Simulation summary

Q: What does r²SCAN give for ScZr2Zn in Immm?
A: The volume-normalised absorption cross-section of a small spherical particle in water over 400–700 nm is 14 μm²/μm³ and the volume-normalised absorption cross-section of a small spherical particle in water over 700–1350 nm is 4.8 μm²/μm³.

Task: estimate the r²SCAN+rVV10 result for BaSrIr2Si2 in P4mm.
Answer: volume-normalised absorption cross-section of a small spherical particle in water over 400–700 nm 22 μm²/μm³ and volume-normalised absorption cross-section of a small spherical particle in water over 700–1350 nm 7.8 μm²/μm³

Q: What does r²SCAN give for ScNiZn in Cmcm?
A: The volume-normalised absorption cross-section of a small spherical particle in water over 400–700 nm is 19 μm²/μm³ and the volume-normalised absorption cross-section of a small spherical particle in water over 700–1350 nm is 6.1 μm²/μm³.

Task: estimate the r²SCAN result for V₆NiRu in Pm3̄.
Answer: volume-normalised absorption cross-section of a small spherical particle in water over 400–700 nm 10 μm²/μm³ and volume-normalised absorption cross-section of a small spherical particle in water over 700–1350 nm 2.3 μm²/μm³

Task: estimate the r²SCAN result for BaPtZn in P63/mmc.
Answer: volume-normalised absorption cross-section of a small spherical particle in water over 400–700 nm 20 μm²/μm³ and volume-normalised absorption cross-section of a small spherical particle in water over 700–1350 nm 8.0 μm²/μm³

Task: estimate the r²SCAN result for NpMn₂Si₂ in I4/mmm.
Answer: volume-normalised absorption cross-section of a small spherical particle in water over 400–700 nm 15 μm²/μm³ and volume-normalised absorption cross-section of a small spherical particle in water over 700–1350 nm 4.6 μm²/μm³

Q: What does r²SCAN give for MgNiPd₄Ga₂ in P4/mmm?
A: The volume-normalised absorption cross-section of a small spherical particle in water over 400–700 nm is 19 μm²/μm³ and the volume-normalised absorption cross-section of a small spherical particle in water over 700–1350 nm is 3.3 μm²/μm³.

Q: What does r²SCAN give for SrPdGaGe2 in I-4m2?
A: The volume-normalised absorption cross-section of a small spherical particle in water over 400–700 nm is 15 μm²/μm³ and the volume-normalised absorption cross-section of a small spherical particle in water over 700–1350 nm is 6.1 μm²/μm³.